Calculated properties

## Fe2P-type Pd2Ge(10-10) slab, 5.8 Å thick
PBEsol results
average nearest-neighbor distance ⟨dNN⟩: 2.480 Å
film thickness measured between the outermost atomic centers: 4.194 Å
shortest nearest-neighbor distance: 2.466 Å

## InGa3Te4 [P3m1], Zn substituting for In, 1 in 4
PBE+D3(BJ) results
energy of substitution: 0.38 eV